DFT results

Formula; Symmetry; System; Functional; Density of states within about 0.4 eV of the Fermi level [states/eV per atom]
TaPdCu₄; F4̄3m, no. 216; neutral vacant palladium site (Va(Pd)), 24-atom cell; MS0; 0.478